formula; space group; system; theory; remark; result
amorphous InGaZnO4 with a low mass density of 5.24 g cm⁻³; -; "O atom (bonded to 1 In and 2 Ga; to 2 In and 2 Ga without the defect; 3.05 Å from the defect) at an O vacancy holding one H (charge +1; as H on metal; the missing O was bonded to 2 In and 2 Zn; nearest metals In at 2.2 Å, Zn at 2.3 Å, Zn at 3.2 Å, In at 3.3 Å and Ga at 3.5 Å)"; HSE06 on r2SCAN geometries; "such values missed their lab check; a learned potential made the glass; includes a lasting rearrangement of the glass"; C_Q(¹⁷O) 4.63 MHz
phosphosilicate glass (PSG) with P:Si = 1:8 (Si32P4O74 model); -; reaction P=O + H2O → P(OH)-OH of one molecule with one P=O bond, at one 1.46 Å bond picked as typical, with the attacked P bonded to 4 O, and the double bond's O to 1 P, with the molecule beside it, before it reacts; r2SCAN+rVV10; the glass is a bond-switching model; "Bader effective charge of the P being attacked 3.77 e; AIM charge on the O of the double bond -1.48 e; partial charge (Bader) on the molecule's O -1.27 e; partial charge (Bader) on the transferred H 0.62 e"
OH-terminated amorphous HfO2 (6.7 OH nm⁻²); -; reaction MoOF4 → MoOF3* + F*, at a gas pressure of 10 Pa, in a 1.19 nm² simulation cell; transition-state theory on ωB97M-V//r2SCAN+rVV10; "r2SCAN+rVV10 missed its lab check on sticking probabilities; a higher saddle may lie on the way; includes a rearrangement of the surface; one patch of a glass that a learned potential made; other bonds change too; the adsorbed molecule has a nearly broken bond; the product can fall back, so it assumes a further step that takes 1 s"; "log10 of the net rate per site in s⁻¹ at 150 °C, ignoring competing reactions -1.0; log10 of the net rate per site in s⁻¹ at 250 °C, ignoring competing reactions -0.9; log10 of the net rate per site in s⁻¹ at 350 °C, ignoring competing reactions -0.9; log10 of the net rate per site in s⁻¹ at 450 °C, ignoring competing reactions -0.8"
(0001) face of ruthenium with one indium atom incorporated substitutionally in its first atomic layer; -; -; RPBE on rescaled rev-vdW-DF2 geometries; the same calculation in rev-vdW-DF2 missed its lab check on pure metals; "reaction energy of In-for-Ru substitution by InH3 gas, with 3/2 H2(g) and solid Ru as by-products -2.96 eV; solute segregation energy (zero at the corresponding site 4.2 Å deep, negative where this site is more stable) -2.36 eV"
the aqueous cleavage of the Si-B bond of SiH2(OH)-BH3⁻ (a cluster model of boron-doped silicon) by HF; -; 3 further explicit waters, etchant at 1 mol/L, direct path with no adduct; DLPNO-CCSD(T)/CBS//B3LYP-D4 plus ωB97M-V/SMD solvation; "this method missed its lab check; the change with temperature is unreliable"; log10 k (Eyring, per bond, k in s⁻¹, 80 °C, 1 M etchant) -0.5
Ge–Ge bond cleavage in the SiGe cluster model Ge(SiH3)2(OH)-GeH3 by OH⁻ in aqueous solution; -; extra explicit waters: 3, etchant: 1 M, mechanism: associative; PBE0-D3(BJ)/SMD//B3LYP-D4; this method missed its lab check; relative free energy of the product complex (PC) at 25 °C, with the sum of the isolated reactants set to zero 33.6 kJ/mol
near-interfacial V_O defect with one N atom added, a-SiO2 on a-InGaZnO4; -; 2.2 Å deep in a-InGaZnO4, measured from interface 1; r²SCAN; "one site in one model; a lower structure may be missing; a nearby site is lower; a lower state of another sort isn't counted; includes a wider rearrangement of the stack; an unsure charge correction; not checked against measurements"; energy released on binding a free N atom, with the Fermi level at the valence-band maximum of amorphous InGaZnO4 3.98 eV
wurtzite BeO; P63mc; H migration by the interstitial mechanism, path: the lowest for long-range travel within one plane, charge +1; HSE06; "a rival form or path lies close; not checked against measurements"; "activation volume for migration (positive when the barrier increases with pressure) -1.6 Å^3; rate of change of the diffusion barrier with equibiaxial tensile strain in the (001) plane 28 meV/%; lowest (signed) strain coefficient of the migration energy among orientations, under uniaxial tension along [100] -10 meV/%; (∂Em/∂ε)_max over orientations, uniaxial stress along [100], tension positive 52 meV/%"
hafnium nickel antimonide (Hf5NiSb3); P63/mcm; DFT-r2SCAN optimised crystal structure; r2SCAN with spin–orbit coupling; -; average carrier speed at the Fermi level 3.74 ×10⁵ m/s
OH-terminated amorphous SiO2 (4.1 OH nm⁻²); -; inhibitor layer of aniline (bound by aniline + OH* → C6H6N* + H2O), slab cell with a surface area of 1.45 nm²; rev-vdW-DF2//r2SCAN+rVV10; "r2SCAN+rVV10 missed its lab check on layers' densities and losses; one patch of a glass that a learned potential made; the full layer is unfavourable at 200 °C and 100 Pa; the slab has a lower form; this layer may not form"; θ_sat, until sites run out or further molecules gain over 0.5 eV less than the first 3.4 molecules per nm²
YF3(010); -; reaction Y* + F* + H2(g) → YH* + HF(g) at a top Y atom (originally bonded to 8 F), A = 1.66 nm² per surface cell; rev-vdW-DF2//r2SCAN+rVV10; not checked against measurements; reaction energy of ligand uptake 2.39 eV
non-crystalline In–Ga–Zn oxide with [In]:[Ga]:[Zn] = 1:3:2; -; "Zn atom (bonded to 5 O; 3.92 Å from the defect) at an O vacancy holding one H (charge +1; as H on metal; the missing O was bonded to 2 In, 1 Ga and 1 Zn; nearest metals Ga at 1.7 Å, In at 2.1 Å, In at 2.6 Å, Zn at 2.6 Å and Ga at 3.7 Å)"; r²SCAN; "such values missed their lab check; a learned potential made the glass"; "zinc-67 quadrupolar coupling C_Q 11.1 MHz; electric field gradient asymmetry parameter 0.64"